DFT results

When the (100) face of As2HfMn4 [P42/mnm] (slab thickness = 3.5 Å) is calculated with HSE06 (remark: doubtful: it includes the strain energy of another functional's geometry), the surface energy is 0.30 J/m².